Compound & Symmetry & Case & Functional & Result \\
\hline
ordered Mg$_{0.5}$Zn$_{0.5}$O & R$\bar{3}$m & [0001] axis strained uniaxially by -1.5% & rigid-ion Morse (force field) & energy relative to the unstrained cell 1.836 meV/atom; uniaxial stress, positive in tension -4.185 GPa \\
β-Ga$_{2}$O$_{3}$ & C2/m & +2.4% (001) biaxial strain, out-of-plane dimension fixed & GFN1-xTB (tight binding) & energy relative to the unstrained cell 11.10 meV/atom; mean in-plane stress, positive in tension 6.270 GPa \\